DFT results

compound  symmetry  case  theory  remark  result
TaRu  #74  -  optB86b-vdW  -  DOS near E<sub>F</sub> (about ±0.2 eV) 0.659 states/eV per atom; average electron speed at the Fermi level 4.086 10⁵ m/s
NaHgTe  C2/m  -  GGA-PBEsol  without LO-TO splitting  highest Γ-point phonon frequency 192 cm^-1
PbHgTe<sub>2</sub>  #12  -  WC  -  DOS near E<sub>F</sub> (about ±0.2 eV) 0.250 states/eV per atom
ordered Cu<sub>4</sub>Sn<sub>0.5</sub>Ge<sub>0.5</sub>  #89  under uniaxial strain of +0.5% in the [110] direction  PET-OMat-S (machine-learned potential)  -  total energy per atom referenced to zero strain 0.105 meV atom⁻¹; uniaxial stress (tension positive) 0.483 GPa
InBN<sub>2</sub>  #160  -  PET-OMAD-S (machine-learned potential)  doubtful: the cell is unstable against strain in DFT  C11 59.80 GPa; C12 291.5 GPa; C13 109.8 GPa; C33 527.0 GPa; C44 66.88 GPa
CaNi<sub>2</sub>As<sub>2</sub>  #129  -  GGA-PBEsol  doubtful  extinction coefficient at 589 nm 2.328
SrAg<sub>3</sub>Ga<sub>2</sub>  #191  -  PET-OMat-S (machine-learned potential)  -  frequency of the lowest Γ-point optical mode (negative values denote imaginary frequencies) 59.75 cm^-1
AlGeS<sub>3</sub>  #162  -  HSE06+D3(BJ)  -  calculated energy gap 2.48 eV
Ta<sub>3</sub>Nb<sub>2</sub>Rh  #123  (001) biaxial strain, ε = -0.75%  r²SCAN  -  calculated energy gap 0.00 eV
WCoNiCu  Pmmm  -  HSEsol  -  calculated energy gap 0.00 eV
Hf<sub>2</sub>TiNi<sub>4</sub>Ge<sub>4</sub>  #71  -  SOGGA11  -  DOS near E<sub>F</sub> (about ±0.4 eV) 0.451 states/eV per atom
Al<sub>4</sub>NPSb<sub>2</sub>  #160  -  GGA-PBEsol  -  calculated energy gap 0.00 eV